1. clean Ir(111) surface, surface Ir atom (bonded to 9 Ir, and to Cl and Al of the adsorbate; 0.1 Å above the adsorbate-free surface's top heavy atom) beside intact adsorbed AlMe2Cl, coverage 0.98 per nm²: PBEsol ΔSCF on r2SCAN+rVV10 geometries (remark: its lab check passed, but had no case like this; partly dissociated, with a bond stretched by over 18%) BE(Ir 4f7/2) relative to the Fermi edge with single-line experimental calibration 60.58 eV, Ir 4f7/2 core-level shift with respect to the substrate line -0.22 eV